First-principles data

β-Si3N4(0001) with NH2 at 6.0 × 10¹⁴ cm⁻² and NH at 6.0 × 10¹⁴ cm⁻², reaction N-Zr(NMe2)3* + N2H4 → N-Zr(NMe2)2(NHNH2)* + HNMe2 (co-reactant's ligand exchange; following N-H* + Zr(NMe2)4 → N-Zr(NMe2)3* + HNMe2; the grafted Zr is bonded to one NH and one NH2 of the surface), simulation cell of area 1.50 nm² by r2SCAN+rVV10 (remark: includes a rearrangement of the surface) → ZPE correction to the pre-reaction adsorption energy 0.04 eV